- Rb$_2$WOCl$_5$ (space group I4mm, no. 107): r2SCAN+U+rVV10 nearest neighbours (W–O) 1.71 Å, nearest neighbours (W–Cl) 2.41 Å, nearest neighbours (Rb–Cl) 3.45 Å
- HfMnFe (space group Imma, no. 74): r²SCAN (remark: metallic, and in good metals electrons carry most of the heat) bulk over shear modulus 1.55, longitudinal sound speed 4.68 km/s, transverse sound speed 2.76 km/s, mean sound speed 3.06 km/s, Debye temperature 372 K, minimum lattice thermal conductivity 0.95 W/(m K)
- Ag$_4$AuF$_5$ (space group Immm, no. 71): r²SCAN mean Bader basin volume (Ag) 17.1 Å³, mean Bader basin volume (Au) 21.1 Å³, mean Bader basin volume (F) 13.3 Å³
- LaY3Co8P8 (space group P4/mmm): r²SCAN elastic constant (C11) 302 GPa, elastic constant (C12) 63.4 GPa, elastic constant (C13) 95.3 GPa, elastic constant (C33) 189 GPa, elastic constant (C44) 108 GPa, elastic constant (C66) 100 GPa
- Li2PdP4O12 (space group P-1): r²SCAN distance to the next valence band 0.03 eV
- KFeNp$_2$S$_4$ (space group Cmcm, no. 63): r²SCAN distance to the next valence band of its spin 0.00 eV
- Rb$_2$CuScCl$_6$ (space group Fm-3m, no. 225): r2SCAN+rVV10 mean Bader charge (Rb) 0.88 e, mean Bader charge (Cu) 0.75 e, mean Bader charge (Sc) 1.98 e, mean Bader charge (Cl) -0.75 e
- KY2NbO6 (space group C2/m): r²SCAN mean Bader basin volume (K) 16.8 Å³, mean Bader basin volume (Y) 12.5 Å³, mean Bader basin volume (Nb) 10.2 Å³, mean Bader basin volume (O) 14.5 Å³
- CeSn$_3$ (space group Pm-3m, no. 221): r²SCAN sizes of spin moments (with spin-orbit coupling, Ce) 0.91 μB, net spin moment (with spin-orbit coupling) 0.99 μB per formula unit
- K3PrTm2Te6 (space group C2/m): r2SCAN+rVV10 electrons per atom (filled shells, K 3p) 6.0, band centre from the valence band top (filled shells, K 3p) -13.80 eV, electrons per atom (filled shells, Pr 5d) 1.9, electrons per atom (filled shells, Tm 5d) 1.8, electrons per atom (filled shells, Te 5s) 1.7, band centre from the valence band top (filled shells, Te 5s) -10.14 eV
- Hf3Ti3CoTe2 (space group P-62m): r²SCAN theoretical band gap with spin-orbit coupling 0.00 eV
- Sr$_2$MgGa$_2$ (space group P4/mbm, no. 127): r²SCAN nearest neighbours (Ga–Ga) 2.57 Å, nearest neighbours (Mg–Ga) 3.13 Å, nearest neighbours (Sr–Ga) 3.31 Å
- MgZn2-type KAg$_2$: r²SCAN plasma frequency 4.65 eV, rms Fermi velocity 8.86 ×10⁵ m/s, resistivity times mean free path 20.4 ×10⁻¹⁶ Ω m², lowest plasma frequency 4.53 eV, highest plasma frequency 4.70 eV, resistivity times mean free path along best axis 19.5 ×10⁻¹⁶ Ω m²
- patronite vanadium tetrasulphide (space group C2/c, no. 15): r2SCAN+rVV10 gap slope with pressure -116 meV/GPa, theoretical gap slope with log volume 2.14 eV, theoretical least direct gap slope with log volume 2.26 eV, log moment slope with log volume 0.35, hydrostatic bulk modulus 18.4 GPa
- SrPt$_2$In$_7$ (space group I4/mmm, no. 139): r²SCAN unscreened plasma energy of free electrons 5.66 eV, least unscreened plasma energy over polarisations 4.74 eV, lowest plasmon 12.11 eV, plasmonic quality −ε1/ε2 at 633 nm 0.46, sunlight absorbed by an opaque piece 27 %, daylight through a 10 nm film 22 %
- Ca$_2$Ge$_2$Bi (space group P4/mbm, no. 127): r2SCAN+rVV10 width of hyperbolic range 0.00 eV, mean interband ε2 from 800 to 2500 nm 20